Computed values

melt-quenched amorphous InGaZnO4 (quench rate 3 K/ps), In atom (bonded to 5 O; to 6 O without the defect; 2.57 Å from the defect) at an O vacancy holding two H (charge 0; as two H on metals; the missing O was bonded to 2 In, 1 Ga and 1 Zn; nearest metals Ga at 1.7 Å, Zn at 2.0 Å, In at 2.2 Å, In at 2.6 Å and Zn at 3.3 Å) by HSE06 on r2SCAN geometries (remark: such values missed their lab check, which had only other elements; a learned potential made the glass) => C_Q(¹¹⁵In) -258 MHz